Formula, Symmetry, Functional, Remark, Maximum zone-center phonon frequency (no LO-TO splitting) [1/cm]
KHBr2, "P63/mmc, no. 194", DFT-PBEsol, without LO-TO splitting, 1491